Relaxed structures from a DFT study of atomic O adsorbed on Si-terminated Mo3Si(110) precovered with 11.8 O per nm²

They can include metastable forms and reference structures, such as a clean host or a free molecule. Learned potentials proposed many of the starting structures, and made any amorphous part.

A slab (Mo48O17Si24), relaxed in rev-vdW-DF2 with the first 32 atoms held:
89
Lattice="11.9807 0 0 -3.9936 11.2955 0 0 0 22.5" pbc="T T F"
Si 5.99 0 6
Si 9.984 1.412 6
Si 1.997 2.824 6
Si 5.99 4.236 6
Si -1.997 5.648 6
Si 1.997 7.06 6
Si 5.99 8.472 6
Si -1.997 9.884 6
Mo 0.499 0.706 6.865
Mo 3.494 0.706 6.865
Mo -0.499 3.53 6.865
Mo 8.486 3.53 6.865
Mo 4.493 6.354 6.865
Mo 7.488 6.354 6.865
Mo 0.499 9.178 6.865
Mo 3.494 9.178 6.865
Mo 7.987 0.706 7.729
Mo 5.99 2.118 7.729
Mo 3.994 3.53 7.729
Mo 1.997 4.942 7.729
Mo 0 6.354 7.729
Mo -1.997 7.766 7.729
Mo 7.987 9.178 7.729
Mo 5.99 10.589 7.729
Mo 1.498 2.118 8.594
Mo 10.483 2.118 8.594
Mo 6.489 4.942 8.594
Mo 9.485 4.942 8.594
Mo 2.496 7.766 8.594
Mo 5.491 7.766 8.594
Mo -1.498 10.589 8.594
Mo 1.498 10.589 8.594
Si 3.975 1.441 9.442
Si 0.015 4.216 9.437
Si 7.951 2.824 9.452
Si 4.004 5.668 9.46
Si 7.991 7.078 9.486
Si 0.013 8.425 9.453
Si 4.005 9.866 9.5
Si 7.978 11.29 9.486
Mo 6.493 0.792 10.33
Mo 5.428 3.515 10.298
Mo 2.508 3.596 10.312
Mo 1.447 6.296 10.314
Mo -1.474 6.365 10.336
Mo 9.413 0.656 10.361
Mo 6.537 9.231 10.393
Mo -2.501 9.137 10.509
Mo 0.147 10.596 10.938
Mo 9.986 3.487 11.024
Mo 2.027 0.763 11.092
Mo -0.029 2.035 11.235
Mo 8.036 4.89 11.188
Mo 6.026 6.285 11.203
Mo 4.01 7.673 11.207
Mo 2.062 9.262 11.214
O -1.549 10.229 12.015
Mo 4.473 2.05 12.1
Mo 0.431 4.903 12.069
Mo 7.335 2.057 12.189
Mo 3.535 4.937 12.174
Mo 8.506 7.515 12.161
Mo 4.45 10.612 12.187
Mo -0.544 7.373 12.288
Mo 7.481 10.691 12.289
Si 1.871 2.863 12.715
Si 1.875 7.187 12.713
Si 5.935 8.543 12.737
Si 6.033 4.157 12.759
O 8.65 5.631 13.137
O 11.292 1.29 13.194
O 2.687 1.508 13.157
Si 9.859 2.114 13.221
O 3.422 6.803 13.21
O 6.655 7.164 13.246
O 2.553 10.001 13.221
Si 9.986 4.682 13.302
Si 1.136 10.9 13.268
O 8.592 1.061 13.525
O 5.675 1.16 13.563
O 4.608 3.781 13.564
O 1.925 4.274 13.578
O -1.901 8.275 13.627
O -0.751 5.712 13.662
Si -1.714 9.916 13.689
O 5.906 9.913 13.665
O -3.157 10.58 13.916
O -0.188 10.375 14.212
O 9.856 3.377 14.332

A slab (Mo48O17Si24), relaxed in rev-vdW-DF2 with the first 32 atoms held:
89
Lattice="11.9807 0 0 -3.9936 11.2955 0 0 0 22.5" pbc="T T F"
Si 5.99 0 6
Si 9.984 1.412 6
Si 1.997 2.824 6
Si 5.99 4.236 6
Si -1.997 5.648 6
Si 1.997 7.06 6
Si 5.99 8.472 6
Si -1.997 9.884 6
Mo 0.499 0.706 6.865
Mo 3.494 0.706 6.865
Mo -0.499 3.53 6.865
Mo 8.486 3.53 6.865
Mo 4.493 6.354 6.865
Mo 7.488 6.354 6.865
Mo 0.499 9.178 6.865
Mo 3.494 9.178 6.865
Mo 7.987 0.706 7.729
Mo 5.99 2.118 7.729
Mo 3.994 3.53 7.729
Mo 1.997 4.942 7.729
Mo 0 6.354 7.729
Mo -1.997 7.766 7.729
Mo 7.987 9.178 7.729
Mo 5.99 10.589 7.729
Mo 1.498 2.118 8.594
Mo 10.483 2.118 8.594
Mo 6.489 4.942 8.594
Mo 9.485 4.942 8.594
Mo 2.496 7.766 8.594
Mo 5.491 7.766 8.594
Mo -1.498 10.589 8.594
Mo 1.498 10.589 8.594
Si 0.037 4.241 9.422
Si 0.028 0.019 9.484
Si 3.956 1.436 9.471
Si 7.946 2.828 9.453
Si 3.99 5.67 9.46
Si 7.985 7.066 9.47
Si 0.008 8.432 9.482
Si 4.001 9.884 9.475
Mo 9.415 0.667 10.342
Mo 6.471 0.797 10.333
Mo 5.436 3.524 10.292
Mo 2.525 3.58 10.31
Mo -1.49 6.394 10.338
Mo 6.521 9.245 10.339
Mo 1.462 6.33 10.408
Mo -2.525 9.133 10.37
Mo 9.991 3.493 10.998
Mo -0.013 10.559 11.027
Mo 2.061 9.284 11.137
Mo -0.008 2.091 11.213
Mo 8.059 4.92 11.194
Mo 6.054 6.311 11.175
Mo 4.039 7.731 11.166
Mo 2.026 0.638 11.355
Mo 0.357 4.852 12.021
Mo 4.517 2.121 12.125
Mo 3.603 4.977 12.13
Mo 8.546 7.623 12.126
Mo 7.482 10.68 12.133
Mo 7.369 2.075 12.16
Mo -0.582 7.707 12.197
Mo 4.459 10.63 12.151
Si 1.915 3 12.723
Si 6.084 4.195 12.741
Si 5.943 8.569 12.708
Si 1.975 7.179 12.765
O 11.318 1.266 13.135
O 8.691 5.704 13.115
O -2.652 10.94 13.142
O 2.772 1.707 13.237
Si 9.897 2.117 13.179
O 3.532 6.844 13.188
O 6.68 7.201 13.202
O 2.596 10.005 13.153
Si 10.008 4.732 13.261
Si -1.312 9.972 13.291
Si 1.225 10.945 13.255
O 8.626 1.074 13.499
O 5.779 1.199 13.531
O 4.672 3.839 13.566
O 1.97 4.43 13.556
O -0.695 5.733 13.557
O -1.962 8.463 13.612
O 6.015 9.956 13.607
O 0.869 7.764 13.749
O 9.898 3.401 14.269
O -0.052 10.499 14.264

A slab (Mo48O17Si24), relaxed in rev-vdW-DF2 with the first 32 atoms held:
89
Lattice="11.9807 0 0 -3.9936 11.2955 0 0 0 22.5" pbc="T T F"
Si 5.99 0 6
Si 9.984 1.412 6
Si 1.997 2.824 6
Si 5.99 4.236 6
Si -1.997 5.648 6
Si 1.997 7.06 6
Si 5.99 8.472 6
Si -1.997 9.884 6
Mo 0.499 0.706 6.865
Mo 3.494 0.706 6.865
Mo -0.499 3.53 6.865
Mo 8.486 3.53 6.865
Mo 4.493 6.354 6.865
Mo 7.488 6.354 6.865
Mo 0.499 9.178 6.865
Mo 3.494 9.178 6.865
Mo 7.987 0.706 7.729
Mo 5.99 2.118 7.729
Mo 3.994 3.53 7.729
Mo 1.997 4.942 7.729
Mo 0 6.354 7.729
Mo -1.997 7.766 7.729
Mo 7.987 9.178 7.729
Mo 5.99 10.589 7.729
Mo 1.498 2.118 8.594
Mo 10.483 2.118 8.594
Mo 6.489 4.942 8.594
Mo 9.485 4.942 8.594
Mo 2.496 7.766 8.594
Mo 5.491 7.766 8.594
Mo -1.498 10.589 8.594
Mo 1.498 10.589 8.594
Si 0.035 4.23 9.424
Si 0.028 0.016 9.493
Si 3.965 1.441 9.471
Si 7.952 2.814 9.47
Si 4.006 5.658 9.464
Si 7.968 7.065 9.479
Si 0.012 8.445 9.454
Si 3.996 9.879 9.491
Mo 9.412 0.675 10.346
Mo 6.467 0.775 10.333
Mo 2.521 3.578 10.317
Mo 1.458 6.321 10.294
Mo -1.47 6.396 10.318
Mo 6.511 9.242 10.343
Mo 5.46 3.528 10.35
Mo -2.521 9.126 10.362
Mo 10.025 3.507 11.005
Mo -0.009 10.542 11.026
Mo 8.097 4.931 11.142
Mo 0.003 2.087 11.225
Mo 6.036 6.29 11.221
Mo 4.011 7.696 11.201
Mo 2.045 9.261 11.186
Mo 2.033 0.611 11.348
Mo 0.44 4.951 12.042
Mo 4.508 2.09 12.118
Mo 3.505 4.999 12.148
Mo 8.527 7.616 12.108
Mo 7.474 10.681 12.136
Mo 7.436 2.064 12.182
Mo -0.558 7.572 12.201
Mo 4.473 10.686 12.186
Si 1.882 2.948 12.729
Si 1.856 7.23 12.703
Si 5.932 8.562 12.708
Si 6.003 4.285 12.836
O 11.359 1.268 13.146
O 8.714 5.722 13.061
O -2.646 10.903 13.134
O 2.773 1.676 13.235
Si 9.954 2.146 13.223
O 3.401 6.853 13.205
O 6.692 7.203 13.212
Si -1.298 9.936 13.238
O 2.605 10.002 13.192
Si 10.039 4.763 13.268
Si 1.226 10.932 13.256
O 8.702 1.083 13.544
O 5.746 1.187 13.535
O 4.57 3.82 13.537
O 7.225 3.553 13.597
O 1.919 4.372 13.573
O -0.716 5.837 13.586
O -1.926 8.425 13.575
O 6.011 9.942 13.617
O -0.032 10.402 14.249
O 10.034 3.442 14.29

A slab (Mo48O17Si24), relaxed in rev-vdW-DF2 with the first 32 atoms held:
89
Lattice="11.9807 0 0 -3.9936 11.2955 0 0 0 22.5" pbc="T T F"
Si 5.99 0 6
Si 9.984 1.412 6
Si 1.997 2.824 6
Si 5.99 4.236 6
Si -1.997 5.648 6
Si 1.997 7.06 6
Si 5.99 8.472 6
Si -1.997 9.884 6
Mo 0.499 0.706 6.865
Mo 3.494 0.706 6.865
Mo -0.499 3.53 6.865
Mo 8.486 3.53 6.865
Mo 4.493 6.354 6.865
Mo 7.488 6.354 6.865
Mo 0.499 9.178 6.865
Mo 3.494 9.178 6.865
Mo 7.987 0.706 7.729
Mo 5.99 2.118 7.729
Mo 3.994 3.53 7.729
Mo 1.997 4.942 7.729
Mo 0 6.354 7.729
Mo -1.997 7.766 7.729
Mo 7.987 9.178 7.729
Mo 5.99 10.589 7.729
Mo 1.498 2.118 8.594
Mo 10.483 2.118 8.594
Mo 6.489 4.942 8.594
Mo 9.485 4.942 8.594
Mo 2.496 7.766 8.594
Mo 5.491 7.766 8.594
Mo -1.498 10.589 8.594
Mo 1.498 10.589 8.594
Si 0.037 4.241 9.423
Si 0.028 0.019 9.485
Si 3.956 1.436 9.471
Si 7.946 2.828 9.453
Si 3.99 5.67 9.46
Si 7.985 7.066 9.47
Si 0.008 8.432 9.483
Si 4.001 9.884 9.475
Mo 9.415 0.667 10.343
Mo 6.471 0.797 10.334
Mo 5.437 3.524 10.292
Mo 2.525 3.58 10.31
Mo -1.49 6.394 10.338
Mo 6.521 9.245 10.34
Mo 1.463 6.331 10.408
Mo -2.525 9.133 10.37
Mo 9.991 3.491 10.998
Mo -0.012 10.559 11.027
Mo 2.061 9.283 11.138
Mo -0.007 2.091 11.214
Mo 8.06 4.919 11.193
Mo 6.054 6.311 11.176
Mo 4.04 7.731 11.165
Mo 2.027 0.638 11.356
Mo 0.357 4.852 12.021
Mo 4.518 2.121 12.125
Mo 3.604 4.976 12.13
Mo 8.546 7.623 12.126
Mo 7.482 10.68 12.134
Mo 7.369 2.074 12.16
Mo -0.58 7.711 12.195
Mo 4.459 10.63 12.151
Si 1.915 3.001 12.724
Si 6.086 4.195 12.742
Si 5.944 8.568 12.708
Si 1.975 7.177 12.766
O 11.318 1.265 13.136
O 8.694 5.705 13.112
O -2.652 10.939 13.142
O 2.772 1.707 13.237
Si 9.896 2.116 13.18
O 3.532 6.843 13.189
O 6.681 7.2 13.202
O 2.596 10.004 13.153
Si 10.009 4.73 13.262
Si -1.31 9.973 13.291
Si 1.225 10.946 13.255
O 8.625 1.072 13.5
O 5.779 1.2 13.532
O 4.674 3.838 13.565
O 1.975 4.43 13.556
O -0.692 5.726 13.559
O -1.961 8.463 13.61
O 6.015 9.955 13.607
O 0.868 7.762 13.748
O 9.895 3.4 14.269
O -0.05 10.499 14.264
